DFT results

r²SCAN+rVV10 run on ordered Cs0.625Rb0.375Br in No. 166 finished: formation energy per atom = -2.00 eV per atom